clean anatase TiO2(101) surface, surface O atom (bonded to 3 Ti; 0.6 Å below the surface's top heavy atom; one of 6 alike)
functional: r2SCAN+rVV10
min. O-Ti bond distance: 1.97 Å
longest O–Ti bond length: 1.99 Å

am-InGaZnO4 with a surface OH concentration of 6.9 per nm², N atom (in C6H18N3Si; bonded to 2 C and Si; accepting an H bond from O; one of 3 alike) of reacted SiH(NMe2)3 (split into C6H18N3Si (on O) and H (on Ga)), coverage 0.86 per nm²
functional: r2SCAN ΔSCF on r2SCAN+rVV10 geometries
remark: its lab check passed, but had no case like this; one small patch, and a learned potential made the glass; the surface is metastable, as it has a lower form; other products may be lower
BE(N 1s) relative to E_vac of the surface prior to adsorption (single-line experimental calibration): 403.53 eV

the reaction Al(N(CH3)2)2Cl* → Al(N(CH3)2)Cl* + N(CH3)2* on Al-terminated RuAl(100)
functional: rev-vdW-DF2
remark: this method puts whole depositions too far uphill
reaction energy with each species adsorbed separately: 0.88 eV

a-SiO2 on (001)-oriented β-Ga2O3, Ga atom (bonded to 4 O at 1.81 to 1.85 Å; 4.5 Å into the β-Ga2O3 from the interface) in a stack
functional: HSE06
remark: one small model of the interface
q_IAO(Ga) in the ground state: 1.15 e

ceria (CeO2) (Fm-3m), Sc on Ce's site
functional: HSE06
remark: a further charge may be stable; not checked against measurements
highest stable charge state: 2 e
lowest thermodynamically stable charge state: -1 e

dissociation of adsorbed NHN into adsorbed NH and N on Ru(10-15)
functional: r2SCAN+rVV10//rev-vdW-DF2
remark: not checked against measurements
reaction energy with each species adsorbed separately: -1.31 eV

a-In–Ga–Zn–O with cation ratio In:Ga:Zn = 5:1:6, Zn atom (neighbours O at 1.93, 1.94, 1.96 and 2.03 Å; nearest metal Zn at 2.91 Å; 4.52 Å from the defect) at interstitial H (charge 0; as H on metal; nearest metals Zn at 1.7 Å, In at 2.3 Å, In at 2.5 Å, In at 3.1 Å and Zn at 3.2 Å)
functional: r2SCAN
remark: a learned potential made the glass; the structure isn't a minimum in HSE06; this form is never the stable one in HSE06
local s spin magnetization inside the PAW sphere: -0.001 electrons
np↑ − np↓ within the atomic PAW sphere: 0.001 electrons
nd↑ − nd↓ in the atom's PAW sphere: 0.007 electrons

interstitial H at the (131) twin boundary in C54 TiSi2, 1.37 solute atoms per nm², with a the shortest axis and c the longest
functional: r2SCAN + Landauer transport
remark: this method missed its lab check on pure metals' clean boundaries; may not be converged
solute-induced increase in specific grain boundary resistance: 0.020 fΩ m²
specific resistance: 1.97 fΩ m²
mean reflection coefficient for electrons: 55.1 %
G/A (Landauer): 0.2803 ×10¹⁵ S/m²

gaseous Zr(NEtMe)(OMe)3
functional: PBE0-D3(BJ)
molecular dipole moment: 0.40 D
HOMO energy level: -5.86 eV
theoretical HOMO–LUMO gap: 5.61 eV
zero-point energy (ZPE): 612.9 kJ/mol
standard molar entropy at 298 K: 587 J/(mol K)
harmonic frequency of the mode with the highest IR intensity: 1209 cm^-1

Al2O3 film on the As-terminated In0.5Ga0.5As(001) substrate, As atom (bonded to 1 Ga at 2.46 Å, 1 Al at 2.51 Å and 1 In at 2.69 Å; 0.0 Å from the defect's centre; 0.8 Å into the In0.5Ga0.5As from the interface) at an As dangling bond (backed by one Al, one Ga and one In) (charge -1; 0.8 Å into the In0.5Ga0.5As from the interface) in a stack
functional: HSE06 ΔSCF
remark: atoms' shifts narrowly missed their lab check; one small model of the interface; the alloy is an ordered stand-in
As 3d BE shift (reference: mean line position inside defect-free In0.5Ga0.5As): -0.56 eV

N on O's site in amorphous In-Ga-Zn oxide (In:Ga:Zn = 1:4:1), at an O site originally bonded to Ga at 1.88 Å, Ga at 1.89 Å, Ga at 2.00 Å, Fermi level at the conduction band minimum, against ½N2 and ½O2
functional: HISS
remark: a learned potential made the glass; not checked against measurements, and a related check on crystals missed; one site in one model; may include the glass's own relaxation
energy required to form the defect in charge state -1: 3.24 eV

Zr(NMe2)4 adsorbed on fluorinated α-Al2O3(0001), with 15.3 bridging F per nm², coverage 0.73 per nm², intact
functional: HSE06-D3//r2SCAN+rVV10
remark: not checked against measurements
Ead (negative values indicate attraction to the surface): -0.76 eV

a-In–Ga–Zn–O with cation ratio In:Ga:Zn = 3:1:2, In atom (bonded to 6 O; 3.72 Å from the defect) at an O vacancy holding one H (charge +1; as H on metal; the missing O was bonded to 3 In; nearest metals In at 2.0 Å, In at 2.3 Å, In at 2.5 Å, Zn at 3.6 Å and In at 3.7 Å)
functional: LAK on r2SCAN geometries
remark: such values missed their lab check, which had only other elements; a learned potential made the glass
¹¹⁵In C_Q: -231 MHz

2×1 reconstruction of the clean Si(001) surface, reaction SiH3Cl(g) → SiH2Cl* + H* (dissociative adsorption; SiH2Cl goes to the Ge atom and H to the Si atom) at neighbouring atoms of two dimers in one row (bare Si and bare Ge), 2.36 nm² cell
functional: HSE06-D3(BJ)//r2SCAN+rVV10
remark: not checked against measurements; a state with two lone dangling bonds may have a lower, spin-polarized form
energy of reaction, from isolated reactants to product: -1.88 eV

deformation-type (intrinsic) stacking fault on (111) in a random fcc Cu0.833Ni0.167 alloy, without segregation
functional: r2SCAN
remark: this method missed its lab check
areal fault energy: 72.0 mJ/m²

mono-H-terminated Si(100)-(2×1) (one H bonded to each dimer atom), etch step (*Si)2(*SiH)SiH + H2O(g) → (*Si)2(*SiH)Si(OH) + H2(g) (H2O replacing H), 1.18 nm² cell
functional: ωB97M-V//r2SCAN+rVV10
remark: not checked against measurements
adsorption energy before reaction (negative if bound): -0.26 eV
energy of reaction between the separated reactants and the separated products: -0.53 eV
energy of the adsorbed products relative to the separated reactants, before desorption: -0.62 eV
E_des of the gaseous product: 0.09 eV

slab of Ge(111) whose top-layer atoms are each capped with one Cl, etch step (*Ge)3GeCl + HF(g) → (*Ge)2GeClF + *GeH (HF breaking the Ge-Ge back bond), 1.25 nm² cell
functional: r2SCAN+rVV10
remark: its k-points omit Γ, so the gap may be too wide
E_HOMO − E_vac of the slab before reaction: -6.27 eV
E_LUMO (slab, before reaction, vs. vacuum): -4.91 eV

a-In–Ga–Zn–O with cation ratio In:Ga:Zn = 1:1:4, O atom (bonded to 1 In, 1 Ga and 2 Zn; 2.60 Å from the defect) at an O vacancy holding two H (charge 0; as two H on metals; the missing O was bonded to 1 In and 3 Zn; nearest metals Zn at 1.9 Å, Zn at 2.1 Å, Zn at 2.3 Å, In at 2.6 Å and Zn at 3.1 Å)
functional: r2SCAN
remark: not checked against measurements; a learned potential made the glass; with the core hole its sign may differ
initial-state O 1s binding energy relative to the average for oxygen in the defect-free film: 0.29 eV
initial-state O 1s core-level binding energy shift relative to the same atom in the defect-free structure: 0.06 eV

regular Al-O bonding site near the all-amorphous interface of Al2O3 on In3GaZn2O8, 0.1 Å into the amorphous In3GaZn2O8 from interface 1, total charge 0, reaction: Al-O + H2 → Al-H + H-O
functional: HISS + transition-state theory with a kT/h prefactor
remark: one path at one site in one model; not checked against measurements
log10 of the forward rate constant (s⁻¹) from the ZPE-corrected barrier at 125 °C: -17.6
log10 of the forward rate constant (s⁻¹) from the ZPE-corrected barrier at 400 °C: -4.9
common logarithm of the zero-point-corrected back-reaction rate in s⁻¹ at 125 °C: 0.7
common logarithm of the zero-point-corrected back-reaction rate in s⁻¹ at 400 °C: 5.9

α-quartz SiO2(0001) with 9.7 F per nm², recoil ejection of SiF2 from the surface, kick along the outward normal to the group SiF2 as a whole, which has 2 Si-O bonds to the surface and whose Si lies 1.29 Å below the highest atom, 1.44 nm² cell at 0 K, one trajectory after a recoil of 17.83 eV
functional: r2SCAN molecular dynamics
remark: may be off, as the trajectory didn't conserve energy well
vertical displacement of SiF2 at 7.5 fs: 0.53 Å
vertical displacement of SiF2 at 16.46 fs: 1.07 Å
vertical displacement of SiF2 at 26.15 fs: 1.53 Å
vertical displacement of SiF2 at 42.21 fs: 2.03 Å
vertical displacement of SiF2 at 79.44 fs: 2.52 Å
vertical displacement of SiF2 at 157.06 fs: 3.01 Å

Ag3Sn (Pmmn), slip by [100] on (010), between atomic planes 2.40 Å apart, axes b < c < a
functional: r2SCAN
remark: not checked against measurements
unstable stacking-fault energy, also relaxed sideways: 251 mJ/m²
normalised shear displacement at the peak of the γ-line, relaxed laterally and along the normal: 0.38

gaseous ZnMe(OH), name: hydroxo(methyl)zinc
functional: binary-encounter-Bethe (BEB) theory on Hartree-Fock orbitals with an ωB97M-V threshold
remark: not checked against measurements
Maxwellian electron-impact ionization rate coefficient at Te = 2 eV: 1.2e-16 m³/s
Maxwellian electron-impact ionization rate coefficient at Te = 3 eV: 1.1e-15 m³/s
Maxwellian electron-impact ionization rate coefficient at Te = 5 eV: 8.1e-15 m³/s
Maxwellian electron-impact ionization rate coefficient at Te = 10 eV: 4.6e-14 m³/s

lone Au atom on a free-standing graphene membrane with a divacancy, 4 of its perimeter carbon atoms being replaced by N
functional: RPBE on r2SCAN+rVV10 geometries
remark: the same calculation in r2SCAN+rVV10 missed its lab check
Eb at the lowest-energy site, relative to the free atom (positive = bound): 1.90 eV
most favorable site energy, adatom on the perfect sheet as reference: -2.11 eV

monoclinic (P21/c) ZrO2 with B on 12.5% of the cation sites and compensating vacancies on 3.12% of the O sites, stress-free, one quasi-random Zr28B4O62 cell
functional: r2SCAN+rVV10
remark: not checked against measurements
pseudocubic short-axis length: 5.144 Å
middle pseudocubic lattice parameter: 5.174 Å
longest cell edge in the pseudocubic setting: 5.297 Å